Calculated properties

Q: What does Boltzmann equation in r2SCAN give for lithium vanadium disulfide (space group P31m) (remark: without scattering by spins)?
A: The κph anisotropy (most conductive over least conductive direction) at T = 300 K in r2SCAN is 3.5, the r2SCAN phonon thermal conductivity κph in the direction of poorest heat conduction at 300 K is 1.59 W/(m K) and the average lattice thermal conductivity at 300 K from the Boltzmann transport equation with r2SCAN is 4.19 W/(m K).

Task: estimate the Boltzmann equation in r2SCAN result for rubidium magnesium hydride (space group P6_3/mmc) (temperature: 300).
Answer: κph anisotropy (most conductive over least conductive direction) at T = 300 K in r2SCAN 12.3, r2SCAN average phonon linewidth-to-frequency ratio at 300 K 5.1 % and coherence fraction κC/(κP + κC) at 300 K from r2SCAN BTE calculations 3.00 %

Q: What does Boltzmann equation in r2SCAN give for Mg6LuKS8 (space group Fm-3m)?
A: The κph anisotropy (most conductive over least conductive direction) at T = 300 K in r2SCAN is 1, the r2SCAN phonon thermal conductivity κph in the direction of poorest heat conduction at 300 K is 2.01 W/(m K), the r2SCAN average phonon linewidth-to-frequency ratio at 300 K is 6.1 % and the average lattice thermal conductivity at 300 K from the Boltzmann transport equation with r2SCAN is 2.01 W/(m K).

Q: What does Boltzmann equation in r2SCAN give for Li8ZrW6N12 (space group C2/m) (remark: without scattering by electrons)?
A: The κph anisotropy (most conductive over least conductive direction) at T = 300 K in r2SCAN is 9.3, the r2SCAN phonon thermal conductivity κph in the direction of poorest heat conduction at 300 K is 5.51 W/(m K) and the average lattice thermal conductivity at 300 K from the Boltzmann transport equation with r2SCAN is 29.22 W/(m K).